Lu<sub>2</sub>TiO<sub>5</sub> in Ama2, No. 40 | derived from HSE06, and from the study of self-trapping (r²SCAN, with the carrier's self-interaction removed), with any spin-orbit correction | calculated band gap (including any spin-orbit correction) minus the self-trapped electron level depth 3.27 eV
BiB<sub>3</sub>O<sub>6</sub> in C2, No. 5 | derived from HSE06, and from the study of self-trapping (r²SCAN+rVV10, with the carrier's self-interaction removed), with any spin-orbit correction | calculated band gap (including any spin-orbit correction) minus the self-trapped electron level depth 3.08 eV